DFT results

At the HSE06 level, interstitial H near the interface of HfO2 on Si(001) (6.9 Å into the amorphous HfO2 from interface 2, the lower (001) face of Si against HfO2, bonded to 1 O at charge +1, bonded to 2 Hf at charge -1) (remark: one site in one model) shows a length of the H atom's shortest bond, to Hf (charge state -1) of 1.877 Å.